Calculated properties

HSE06 on r2SCAN geometries gives an O atom (bonded to 4 In; 3.22 Å from the defect) at an O vacancy (charge +2; the missing O was bonded to 3 In; nearest metals In at 2.0 Å, In at 2.1 Å, In at 2.2 Å, In at 3.4 Å and In at 3.6 Å) in In2O3 with an amorphous structure (remark: such values missed their lab check; a learned potential made the glass; the sign means little, as η is near 1) a NQCC C_Q for ¹⁷O of -2.88 MHz. PBEsol predicts that HfO2:(Y,Mo) in the polar Pca2₁ phase, on 6.25% and 3.12% of cation sites respectively (zero external stress, random alloy modelled by one Hf29Y2MoO64 SQS) (remark: not checked against measurements) has a mean electronic dielectric constant of 5.26. rev-vdW-DF2 gives the band of the symmetric Ir-Si stretch of Si bonded to two C and two Ir (mixed with the skeletal bend at Si bonded to two C and two Ir; one mode per cell) at the reacting site after the step SiMe3* → SiMe2* + Me* (earlier: SiMe3(NMe2) dissociates at its bond to NMe2) on clean Ir(111) (cell area 1.0 nm²) (remark: not checked against measurements; the product may have lower forms) an IR intensity per cell with the field normal to the surface of 3.0 km/mol. DD-PBE0 on HSE06 geometries gives the La_Hf–Ta_Hf center in hafnium oxide (Pca21) (charge -1, spin 1/2, about C1 symmetry, nucleus: O with 2 Hf at 2.06 to 2.16 Å, 1 Ta at 2.17 Å and 1 La at 2.89 Å, 2.17 Å from the atom with the most spin) (remark: the electron may be partly the host's own) a ¹⁷O isotropic hyperfine coupling constant of 1.44 MHz, an electron–nuclear dipolar coupling constant T for ¹⁷O (A∥ = A_iso + 2T) of -4.21 MHz, a ¹⁷O nuclear quadrupole coupling e²Qq/h of 1.41 MHz and a net spin within the atom's Voronoi cell of 0.048 electrons.